SrRu$_2$P$_2$ in I4/mmm by PBEsol → average DOS within approximately ±0.4 eV of the Fermi level 0.345 states/eV per atom, polycrystalline shear modulus in the Voigt-Reuss-Hill approximation 59.61 GPa, VRH Young's modulus 147.5 GPa, C11 255.5 GPa, C12 103.7 GPa, C13 55.03 GPa
MnPSe$_4$ in P$\bar{1}$ by r2SCAN+rVV10 → average DOS within approximately ±0.4 eV of the Fermi level 0.272 states/eV per atom, spin polarization P close to the Fermi level 9.13 %, largest normal-mode wavenumber at the simulation cell's Brillouin-zone center 374.3 cm^-1, maximum site-projected spin moment 2.998 μ_B